La₄Li₄SiGe₃ (C2) / DFT-PBEsol / Li-site bond length averaged over the 3 nearest neighbours 2.455 Å